Computed values

Formula & Case & Theory & Remark & Result \\
\hline
[MoF$_{3}$(OH)$_{3}$]2− in water & octahedral, triplet & B3LYP-D4/C-PCM with 12 explicit outer waters & a species may have a lower form & average bond distance r(Mo–F) 2.046 Å; mean Mo–O(hydroxo) distance 1.986 Å; number of hydrogen bonds donated to outer-sphere water molecules 3; H-bond count with outer waters (solute as acceptor) 9 \\
aqueous species MoO$_{2}$F$_{3}$(H$_{2}$O)⁻ & octahedral, singlet & B3LYP-D4/C-PCM with 12 explicit outer waters & - & average bond distance r(Mo–F) 1.983 Å; average Mo–O distance to the oxo ligands 1.704 Å; mean molybdenum–oxygen distance for inner-sphere water ligands 2.247 Å; number of hydrogen bonds donated to outer-sphere water molecules 2; H-bond count with outer waters (solute as acceptor) 5 \\
aqueous species MoOF$_{2}$(OH)$_{2}$⁻ & trigonal bipyramidal, doublet & B3LYP-D4/C-PCM with 12 explicit outer waters & - & average bond distance r(Mo–F) 1.986 Å; average Mo–O distance to the oxo ligands 1.688 Å; mean Mo–O(hydroxo) distance 1.934 Å; number of hydrogen bonds donated to outer-sphere water molecules 2; H-bond count with outer waters (solute as acceptor) 5 \\
aqueous [MoOF3(H2O)2] & octahedral, doublet & B3LYP-D4/C-PCM with 12 explicit outer waters & - & average bond distance r(Mo–F) 1.948 Å; average Mo–O distance to the oxo ligands 1.678 Å; mean molybdenum–oxygen distance for inner-sphere water ligands 2.186 Å; number of hydrogen bonds donated to outer-sphere water molecules 4; H-bond count with outer waters (solute as acceptor) 4 \\
aqueous species MoF$_{7}$⁻ & capped octahedral, singlet & B3LYP-D4/C-PCM with 12 explicit outer waters & - & average bond distance r(Mo–F) 1.893 Å; number of hydrogen bonds donated to outer-sphere water molecules 0.00; H-bond count with outer waters (solute as acceptor) 3 \\